Simulation summary

Q: What does GGA-PBE give for carbon-site boron in 3C-carborundum (F-43m) (substituted fraction x = 1/16)?
A: The substitution energy is 2.17 eV.